Calculated properties

## zinc blende CdO, (111) face, top layer O, then Cd
r²SCAN results
work function Φ: 6.7 eV

## Th3Tl5 (Cmcm), (001) face, top layer Tl, then 2 Th
r²SCAN results
work function Φ: 3.7 eV

## CaCu2Si2 (I4/mmm), (101) face, top layer Ca, then Cu
r²SCAN results
work function Φ: 2.1 eV

## UPdGe (Pnma), (001) surface, ending in PdGe over U
r²SCAN results
work function Φ: 4.4 eV

## SrPt2Al (R-3m), (10-11) face, top layer Pt, then Sr
r²SCAN results
work function Φ: 3.4 eV

## L21 ScCu2Al, (100) face, top layer a half-occupied layer of Cu, then ScAl
r²SCAN results
work function Φ: 4.2 eV

## Sc4Mg3Hf (P4/mmm), (100) face, top layer Mg3Hf, then 4 Sc
r²SCAN results
work function Φ: 3.5 eV

## SrRh2F11 (I4/mcm), (101) face, top layer F, then F and F
r²SCAN results
work function Φ: 8.1 eV

## LaAuSb2 (P4/nmm), (001) face, top layer 2 Sb, then La
r²SCAN+rVV10 results
work function Φ: 5.2 eV

## BaMg2Pt2 (I4/mmm), (101) face, top layer Ba, then Mg
r²SCAN results
work function Φ: 2.0 eV

## Ba6As2PN (P2_1/c), (011) face, top layer a half-occupied layer of Ba, then BaAs
r²SCAN+rVV10 results
work function Φ: 2.4 eV

## RuSb (Pnma), (100) face, top layer 2 Ru, then Sb
r²SCAN results
work function Φ: 4.8 eV

## CeFe2Al10 (Cmcm), (001) face, top layer CeAl4, then Al
r²SCAN results
work function Φ: 3.9 eV

## Ba2NiO4 (I4/mmm), (101) face, top layer a half-occupied layer of Ba, then O
r²SCAN results
work function Φ: 2.7 eV

## MnIr3Al4 (Pmmm), (001) face, top layer IrAl, then IrAl and MnAl
r²SCAN results
work function Φ: 5.1 eV

## SnMoO4 (I41md), (101) surface, ending in O over MoO2, O and Mo
r²SCAN results
work function Φ: 4.4 eV

## TbPt2Si (Pnma), (100) face, top layer Tb, then Si
r²SCAN results
work function Φ: 2.9 eV

## ScRh3C (Pm-3m), (110) surface, ending in half a plane of Rh over ScRhC
r²SCAN results
work function Φ: 4.0 eV

## shandite-type Pd3Tl2S2, (10-11) face, top layer S, then Pd2Tl
r²SCAN results
work function Φ: 5.4 eV

## Sr2MgZn4Sn3 (P-4m2), (100) face, top layer SrZn2Sn2, then SrMgZn2Sn
r²SCAN results
work function Φ: 3.8 eV

## Ca2Rh4ZnGa3 (P-4m2), (101) surface, ending in half a plane of Ca over RhGa
r²SCAN results
work function Φ: 3.4 eV

## La3Cu2Al3 (Cmcm), (100) face, top layer La3Cu2Al3, then La3Cu2Al3
r²SCAN results
work function Φ: 3.3 eV

## gamma′-Co4N, (110) face, top layer 2 Co, then Co2N
r²SCAN results
work function Φ: 4.5 eV

## ZrMnSi2 (Immm), (001) face, top layer Mn2Si4, then 2 Zr
r²SCAN results
work function Φ: 4.5 eV